Calculated properties

| Crystal | Case | Theory | min. Ge-O bond distance [angstrom] | Largest bonded Ge–O distance [angstrom] |
|---|---|---|---|---|
| bare rutile GeO2(110) | surface Ge atom (bonded to 6 O; 1.1 Å below the surface's top heavy atom; one of 6 alike) | r²SCAN+rVV10 | 1.79 | 1.99 |